Computed values

crystal & system & functional & remark & a$_{iso}$(²⁷Al) [MHz] & ²⁷Al anisotropic hyperfine constant b (A∥ = a + 2b) [MHz] \\
\hline
AlN (aluminum nitride) & Al-site Tc, charge +1, spin 1/2, about Cs symmetry, nucleus: Al with 4 N at 1.89 to 1.91 Å, 3.22 Å from the atom with the most spin & DFT-HSE06 & the isotropic part lacks core polarization & 11.0 & 1.69 \\